* La3Mg7Ir4 (space group C2/m, no. 12): r2SCAN meta-GGA volume 21.6 Å³ per atom